quartz (SiO2) (No. 154), (Ga_Si + C_O) complex, charge -1, spin 1, about C1 symmetry, nucleus: Ga with 3 O at 1.81 to 1.82 Å and 1 C at 1.89 Å, part of the defect, 1.89 Å from the atom with the most spin by r²SCAN on HSE06 geometries (remark: the isotropic part lacks core polarization; in a test radical the isotropic part was over 25% off the all-electron value) -> isotropic hf interaction constant a of ⁶⁹Ga -121 MHz, axial hyperfine coupling constant b of ⁶⁹Ga (with A∥ = a + 2b) -5.14 MHz
chlorine-decorated oxygen vacancy close to the a-Al2O3/bixbyite-In2O3(001) interface, a-Al2O3 side of interface 1, d = 1.2 Å by HSE06 (remark: one site in one model; a lower structure may be missing; not checked against measurements) -> ΔE_pass (vs. molecular Cl2, EF at bixbyite In2O3 midgap, negative if exothermic) -0.47 eV, passivation reaction energy (negative if exothermic) from HCl, releasing 1/2 H2 (Fermi level at mid-gap of bixbyite In2O3) 0.51 eV